Calculated properties

With r²SCAN, we obtain for CrInS₂ in Cm an elastic constant (C11) of 25.1 GPa, an elastic constant (C12) of 8.8 GPa, an elastic constant (C13) of 10.4 GPa, an elastic constant (C22) of 103 GPa, an elastic constant (C23) of 22.7 GPa and an elastic constant (C33) of 85.4 GPa.
Calculations on Sc3MnGa3Ge2 in P-62m with r²SCAN yield an elastic constant (C11) of 159 GPa, an elastic constant (C12) of 50.3 GPa, an elastic constant (C13) of 67.4 GPa, an elastic constant (C33) of 165 GPa and an elastic constant (C44) of 78.1 GPa.
Calculations on Nb₂Ta₂C₃ in C2/m with r²SCAN yield an elastic constant (C44) of 145 GPa, an elastic constant (C55) of 141 GPa, an elastic constant (C66) of 193 GPa, an elastic constant (C15) of 7.4 GPa, an elastic constant (C25) of 1.9 GPa and an elastic constant (C35) of 32.1 GPa.
With r2SCAN+rVV10, we obtain for C₁₀H₈I₃N₂Sb in P1̄ an elastic constant (C44) of 3.4 GPa, an elastic constant (C55) of 4.3 GPa, an elastic constant (C66) of 24.9 GPa, an elastic constant (C14) of -1.3 GPa, an elastic constant (C15) of 1.5 GPa and an elastic constant (C16) of 10.6 GPa.